Compound  Space group  Case  Method  Remark  Result
intermetallic LaNiBi  F-43m  (110) face, 9.4-Å-thick slab  DFT (r2SCAN)  -  surface formation energy 0.9 J/m²
Sn4P7N  R3  -  DFT (r2SCAN)  -  crystallographic density D_x 4.927 g/cc; mean nearest-neighbour distance 2.195 Å; unit-cell edge length a 8.726 Å; lattice parameter c 10.82 Å; mean shortest distance from N to any other atom 1.695 Å; mean shortest distance from P to any other atom 2.062 Å
MnAuAg  I4mm  (110) surface, 11.8 Å film  DFT-PBEsol  -  spin polarisation of the electronic states near the Fermi level -25.90 %; largest local magnetic moment (spin contribution) 4.098 μ_B
intermetallic Au2Sn3  P6_3/mmc  (0001) face, 6.6-Å-thick slab  DFT (r2SCAN)  -  electronic density of states near the Fermi level (within about 0.2 eV) 0.509 states/eV per atom
La2Ir4AlSn3  P-4m2  Cd substituting for Al, 1 in 4  r2SCAN+SOC  -  electronic density of states near the Fermi level (within about 0.4 eV) 0.562 states/eV per atom
intermetallic Ag2CuAl2  Imm2  (010) face, 3.8-Å-thick slab  hybrid DFT (HSE06)  doubtful: it includes the strain energy of another functional's geometry  surface formation energy 1.1 J/m²
TaNbWMo  P4mm  (110) surface, 11.3 Å film  vdW-DF-C09  -  work function Φ 4.4 eV
Ta4CrC4 (tantalum chromium carbide)  I4/m  -  GAM  -  electronic density of states near the Fermi level (within about 0.4 eV) 0.383 states/eV per atom